{"compound": "Sc2NS", "space_group": "P63/mmc", "method": "r2SCAN", "remark": "metallic, and in good metals electrons carry most of the heat", "electronic heat conductivity λe at 300 K by the Wiedemann–Franz–Lorenz law [W m⁻¹ K⁻¹]": 27, "ratio of bulk modulus to shear modulus": 1.37, "vl [km s⁻¹]": 8.65, "shear-wave speed cs [km s⁻¹]": 5.26, "Debye-averaged speed of sound [km s⁻¹]": 5.81, "Debye temperature θD [K]": 712, "minimum lattice thermal conductivity κ_min [W m⁻¹ K⁻¹]": 1.8}
{"compound": "Ti4AlN3 MAX phase", "method": "r2SCAN", "remark": "metallic, and in good metals electrons carry most of the heat", "electronic heat conductivity λe at 300 K by the Wiedemann–Franz–Lorenz law [W m⁻¹ K⁻¹]": 16, "ratio of bulk modulus to shear modulus": 1.30, "vl [km s⁻¹]": 9.47, "shear-wave speed cs [km s⁻¹]": 5.83, "Debye-averaged speed of sound [km s⁻¹]": 6.44, "Debye temperature θD [K]": 855, "minimum lattice thermal conductivity κ_min [W m⁻¹ K⁻¹]": 2.3, "experiment": "longitudinal speed of sound 8685 m/s (413 MAX phase), transverse speed of sound 5201 m/s (413 MAX phase), Debye temperature 506 °C (calorimetric, adiabatic calorimetry)"}
{"compound": "HoAu3Al7", "space_group": "R-3c", "method": "r2SCAN", "remark": "metallic, and in good metals electrons carry most of the heat", "electronic heat conductivity λe at 300 K by the Wiedemann–Franz–Lorenz law [W m⁻¹ K⁻¹]": 41, "ratio of bulk modulus to shear modulus": 1.65, "vl [km s⁻¹]": 5.08, "shear-wave speed cs [km s⁻¹]": 2.94, "Debye-averaged speed of sound [km s⁻¹]": 3.27, "Debye temperature θD [K]": 373, "minimum lattice thermal conductivity κ_min [W m⁻¹ K⁻¹]": 0.90}
{"compound": "Nb4W2Mo3", "space_group": "P-3m1", "method": "r2SCAN", "remark": "metallic, and in good metals electrons carry most of the heat", "electronic heat conductivity λe at 300 K by the Wiedemann–Franz–Lorenz law [W m⁻¹ K⁻¹]": 140, "ratio of bulk modulus to shear modulus": 2.56, "vl [km s⁻¹]": 5.63, "shear-wave speed cs [km s⁻¹]": 2.85, "Debye-averaged speed of sound [km s⁻¹]": 3.20, "Debye temperature θD [K]": 373, "minimum lattice thermal conductivity κ_min [W m⁻¹ K⁻¹]": 0.97}
{"compound": "IrRuYSi2", "space_group": "#119", "method": "r2SCAN", "remark": "metallic, and in good metals electrons carry most of the heat", "electronic heat conductivity λe at 300 K by the Wiedemann–Franz–Lorenz law [W m⁻¹ K⁻¹]": 67, "ratio of bulk modulus to shear modulus": 1.64, "vl [km s⁻¹]": 6.00, "shear-wave speed cs [km s⁻¹]": 3.48, "Debye-averaged speed of sound [km s⁻¹]": 3.86, "Debye temperature θD [K]": 452, "minimum lattice thermal conductivity κ_min [W m⁻¹ K⁻¹]": 1.1}
{"compound": "GaIr4MgSc2", "space_group": "#123", "method": "r2SCAN", "remark": "metallic, and in good metals electrons carry most of the heat", "electronic heat conductivity λe at 300 K by the Wiedemann–Franz–Lorenz law [W m⁻¹ K⁻¹]": 120, "ratio of bulk modulus to shear modulus": 2.13, "vl [km s⁻¹]": 4.88, "shear-wave speed cs [km s⁻¹]": 2.63, "Debye-averaged speed of sound [km s⁻¹]": 2.93, "Debye temperature θD [K]": 351, "minimum lattice thermal conductivity κ_min [W m⁻¹ K⁻¹]": 0.91}
{"compound": "Sc3As2S", "space_group": "#164", "method": "r2SCAN", "remark": "metallic, and in good metals electrons carry most of the heat", "electronic heat conductivity λe at 300 K by the Wiedemann–Franz–Lorenz law [W m⁻¹ K⁻¹]": 38, "ratio of bulk modulus to shear modulus": 1.44, "vl [km s⁻¹]": 6.35, "shear-wave speed cs [km s⁻¹]": 3.81, "Debye-averaged speed of sound [km s⁻¹]": 4.22, "Debye temperature θD [K]": 466, "minimum lattice thermal conductivity κ_min [W m⁻¹ K⁻¹]": 1.1}
{"compound": "SnAuNb2", "space_group": "#139", "method": "r2SCAN", "remark": "metallic, and in good metals electrons carry most of the heat", "electronic heat conductivity λe at 300 K by the Wiedemann–Franz–Lorenz law [W m⁻¹ K⁻¹]": 58, "ratio of bulk modulus to shear modulus": 2.89, "vl [km s⁻¹]": 4.69, "shear-wave speed cs [km s⁻¹]": 2.28, "Debye-averaged speed of sound [km s⁻¹]": 2.57, "Debye temperature θD [K]": 290, "minimum lattice thermal conductivity κ_min [W m⁻¹ K⁻¹]": 0.74}
{"compound": "Rh5Zn4Ga", "space_group": "P4/mmm", "method": "r2SCAN", "remark": "metallic, and in good metals electrons carry most of the heat", "electronic heat conductivity λe at 300 K by the Wiedemann–Franz–Lorenz law [W m⁻¹ K⁻¹]": 150, "ratio of bulk modulus to shear modulus": 2.24, "vl [km s⁻¹]": 5.51, "shear-wave speed cs [km s⁻¹]": 2.91, "Debye-averaged speed of sound [km s⁻¹]": 3.26, "Debye temperature θD [K]": 409, "minimum lattice thermal conductivity κ_min [W m⁻¹ K⁻¹]": 1.1}
{"compound": "MnLaSi", "space_group": "#129", "method": "r2SCAN", "remark": "metallic, and in good metals electrons carry most of the heat", "electronic contribution to the thermal conductivity (WF law, PBEsol, 300 K) [W m⁻¹ K⁻¹]": 3.3, "ratio of bulk modulus to shear modulus": 1.50, "vl [km s⁻¹]": 4.56, "shear-wave speed cs [km s⁻¹]": 2.71, "Debye-averaged speed of sound [km s⁻¹]": 3.00, "Debye temperature θD [K]": 318, "minimum lattice thermal conductivity κ_min [W m⁻¹ K⁻¹]": 0.70}
{"compound": "Ni2ZrMg", "space_group": "#225", "method": "r2SCAN", "remark": "metallic, and in good metals electrons carry most of the heat", "electronic heat conductivity λe at 300 K by the Wiedemann–Franz–Lorenz law [W m⁻¹ K⁻¹]": 41, "ratio of bulk modulus to shear modulus": 2.27, "vl [km s⁻¹]": 5.61, "shear-wave speed cs [km s⁻¹]": 2.96, "Debye-averaged speed of sound [km s⁻¹]": 3.31, "Debye temperature θD [K]": 400, "minimum lattice thermal conductivity κ_min [W m⁻¹ K⁻¹]": 1.1}
{"compound": "AlZnPtRu", "space_group": "#216", "method": "r2SCAN", "remark": "metallic, and in good metals electrons carry most of the heat", "electronic heat conductivity λe at 300 K by the Wiedemann–Franz–Lorenz law [W m⁻¹ K⁻¹]": 210, "ratio of bulk modulus to shear modulus": 1.97, "vl [km s⁻¹]": 5.51, "shear-wave speed cs [km s⁻¹]": 3.03, "Debye-averaged speed of sound [km s⁻¹]": 3.38, "Debye temperature θD [K]": 422, "minimum lattice thermal conductivity κ_min [W m⁻¹ K⁻¹]": 1.1}
{"compound": "Pt4Co5", "space_group": "#139", "method": "r2SCAN", "remark": "metallic, and in good metals electrons carry most of the heat", "electronic contribution to the thermal conductivity (WF law, PBEsol, 300 K) [W m⁻¹ K⁻¹]": 120, "ratio of bulk modulus to shear modulus": 2.92, "vl [km s⁻¹]": 4.70, "shear-wave speed cs [km s⁻¹]": 2.28, "Debye-averaged speed of sound [km s⁻¹]": 2.56, "Debye temperature θD [K]": 323, "minimum lattice thermal conductivity κ_min [W m⁻¹ K⁻¹]": 0.93}
{"compound": "LaYPS", "space_group": "R3m", "method": "r2SCAN", "remark": "metallic, and in good metals electrons carry most of the heat", "electronic heat conductivity λe at 300 K by the Wiedemann–Franz–Lorenz law [W m⁻¹ K⁻¹]": 44, "ratio of bulk modulus to shear modulus": 1.63, "vl [km s⁻¹]": 5.59, "shear-wave speed cs [km s⁻¹]": 3.25, "Debye-averaged speed of sound [km s⁻¹]": 3.61, "Debye temperature θD [K]": 371, "minimum lattice thermal conductivity κ_min [W m⁻¹ K⁻¹]": 0.80}
{"compound": "BaAuSi3", "space_group": "I4mm", "method": "r2SCAN", "remark": "metallic, and in good metals electrons carry most of the heat", "electronic heat conductivity λe at 300 K by the Wiedemann–Franz–Lorenz law [W m⁻¹ K⁻¹]": 39, "ratio of bulk modulus to shear modulus": 1.49, "vl [km s⁻¹]": 4.76, "shear-wave speed cs [km s⁻¹]": 2.84, "Debye-averaged speed of sound [km s⁻¹]": 3.14, "Debye temperature θD [K]": 341, "minimum lattice thermal conductivity κ_min [W m⁻¹ K⁻¹]": 0.77}
{"compound": "L12 Pb3La", "space_group": "#221", "method": "r2SCAN", "remark": "metallic, and in good metals electrons carry most of the heat", "electronic heat conductivity λe at 300 K by the Wiedemann–Franz–Lorenz law [W m⁻¹ K⁻¹]": 31, "ratio of bulk modulus to shear modulus": 2.94, "vl [km s⁻¹]": 2.70, "shear-wave speed cs [km s⁻¹]": 1.31, "Debye-averaged speed of sound [km s⁻¹]": 1.47, "Debye temperature θD [K]": 140, "minimum lattice thermal conductivity κ_min [W m⁻¹ K⁻¹]": 0.30}
{"compound": "GaIrLaCa", "space_group": "#38", "method": "r2SCAN", "remark": "metallic, and in good metals electrons carry most of the heat", "electronic heat conductivity λe at 300 K by the Wiedemann–Franz–Lorenz law [W m⁻¹ K⁻¹]": 13, "ratio of bulk modulus to shear modulus": 2.36, "vl [km s⁻¹]": 3.62, "shear-wave speed cs [km s⁻¹]": 1.88, "Debye-averaged speed of sound [km s⁻¹]": 2.11, "Debye temperature θD [K]": 215, "minimum lattice thermal conductivity κ_min [W m⁻¹ K⁻¹]": 0.48}
{"compound": "Zn3Rh2Sr2", "space_group": "#12", "method": "r2SCAN", "remark": "metallic, and in good metals electrons carry most of the heat", "electronic heat conductivity λe at 300 K by the Wiedemann–Franz–Lorenz law [W m⁻¹ K⁻¹]": 28, "ratio of bulk modulus to shear modulus": 2.40, "vl [km s⁻¹]": 3.93, "shear-wave speed cs [km s⁻¹]": 2.04, "Debye-averaged speed of sound [km s⁻¹]": 2.28, "Debye temperature θD [K]": 245, "minimum lattice thermal conductivity κ_min [W m⁻¹ K⁻¹]": 0.58}
{"compound": "Mo3B", "space_group": "#63", "method": "r2SCAN", "remark": "metallic, and in good metals electrons carry most of the heat", "electronic heat conductivity λe at 300 K by the Wiedemann–Franz–Lorenz law [W m⁻¹ K⁻¹]": 15, "ratio of bulk modulus to shear modulus": 2.42, "vl [km s⁻¹]": 6.87, "shear-wave speed cs [km s⁻¹]": 3.54, "Debye-averaged speed of sound [km s⁻¹]": 3.97, "Debye temperature θD [K]": 501, "minimum lattice thermal conductivity κ_min [W m⁻¹ K⁻¹]": 1.4}
{"compound": "Sc2Sb", "space_group": "#129", "method": "r2SCAN", "remark": "metallic, and in good metals electrons carry most of the heat", "electronic heat conductivity λe at 300 K by the Wiedemann–Franz–Lorenz law [W m⁻¹ K⁻¹]": 16, "ratio of bulk modulus to shear modulus": 1.64, "vl [km s⁻¹]": 5.26, "shear-wave speed cs [km s⁻¹]": 3.05, "Debye-averaged speed of sound [km s⁻¹]": 3.39, "Debye temperature θD [K]": 353, "minimum lattice thermal conductivity κ_min [W m⁻¹ K⁻¹]": 0.78}
{"compound": "Ni2MgNd2", "space_group": "#127", "method": "r2SCAN", "remark": "metallic, and in good metals electrons carry most of the heat", "electronic heat conductivity λe at 300 K by the Wiedemann–Franz–Lorenz law [W m⁻¹ K⁻¹]": 14, "ratio of bulk modulus to shear modulus": 2.56, "vl [km s⁻¹]": 3.87, "shear-wave speed cs [km s⁻¹]": 1.96, "Debye-averaged speed of sound [km s⁻¹]": 2.19, "Debye temperature θD [K]": 234, "minimum lattice thermal conductivity κ_min [W m⁻¹ K⁻¹]": 0.56}
{"compound": "SnLa3", "space_group": "#221", "method": "r2SCAN", "remark": "metallic, and in good metals electrons carry most of the heat", "electronic contribution to the thermal conductivity (WF law, PBEsol, 300 K) [W m⁻¹ K⁻¹]": 9.3, "ratio of bulk modulus to shear modulus": 1.65, "vl [km s⁻¹]": 3.27, "shear-wave speed cs [km s⁻¹]": 1.89, "Debye-averaged speed of sound [km s⁻¹]": 2.10, "Debye temperature θD [K]": 197, "minimum lattice thermal conductivity κ_min [W m⁻¹ K⁻¹]": 0.39}
{"compound": "Al2MoW", "space_group": "#99", "method": "r2SCAN", "remark": "metallic, and in good metals electrons carry most of the heat", "electronic heat conductivity λe at 300 K by the Wiedemann–Franz–Lorenz law [W m⁻¹ K⁻¹]": 52, "ratio of bulk modulus to shear modulus": 1.57, "vl [km s⁻¹]": 6.21, "shear-wave speed cs [km s⁻¹]": 3.65, "Debye-averaged speed of sound [km s⁻¹]": 4.04, "Debye temperature θD [K]": 485, "minimum lattice thermal conductivity κ_min [W m⁻¹ K⁻¹]": 1.2}
{"compound": "MoWNb2", "space_group": "#123", "method": "r2SCAN", "remark": "metallic, and in good metals electrons carry most of the heat", "electronic heat conductivity λe at 300 K by the Wiedemann–Franz–Lorenz law [W m⁻¹ K⁻¹]": 160, "ratio of bulk modulus to shear modulus": 2.96, "vl [km s⁻¹]": 5.44, "shear-wave speed cs [km s⁻¹]": 2.63, "Debye-averaged speed of sound [km s⁻¹]": 2.95, "Debye temperature θD [K]": 344, "minimum lattice thermal conductivity κ_min [W m⁻¹ K⁻¹]": 0.91}
{"compound": "Y2BaS3", "space_group": "#164", "method": "r2SCAN", "remark": "metallic, and in good metals electrons carry most of the heat", "electronic heat conductivity λe at 300 K by the Wiedemann–Franz–Lorenz law [W m⁻¹ K⁻¹]": 26, "ratio of bulk modulus to shear modulus": 1.72, "vl [km s⁻¹]": 5.38, "shear-wave speed cs [km s⁻¹]": 3.08, "Debye-averaged speed of sound [km s⁻¹]": 3.42, "Debye temperature θD [K]": 352, "minimum lattice thermal conductivity κ_min [W m⁻¹ K⁻¹]": 0.77}
{"compound": "AlCu2Ti3", "space_group": "#123", "method": "r2SCAN", "remark": "metallic, and in good metals electrons carry most of the heat", "electronic heat conductivity λe at 300 K by the Wiedemann–Franz–Lorenz law [W m⁻¹ K⁻¹]": 22, "ratio of bulk modulus to shear modulus": 1.97, "vl [km s⁻¹]": 6.22, "shear-wave speed cs [km s⁻¹]": 3.42, "Debye-averaged speed of sound [km s⁻¹]": 3.81, "Debye temperature θD [K]": 462, "minimum lattice thermal conductivity κ_min [W m⁻¹ K⁻¹]": 1.2}
{"compound": "GaZnSc2", "space_group": "#225", "method": "r2SCAN", "remark": "metallic, and in good metals electrons carry most of the heat", "electronic heat conductivity λe at 300 K by the Wiedemann–Franz–Lorenz law [W m⁻¹ K⁻¹]": 32, "ratio of bulk modulus to shear modulus": 1.61, "vl [km s⁻¹]": 5.53, "shear-wave speed cs [km s⁻¹]": 3.22, "Debye-averaged speed of sound [km s⁻¹]": 3.57, "Debye temperature θD [K]": 402, "minimum lattice thermal conductivity κ_min [W m⁻¹ K⁻¹]": 0.95}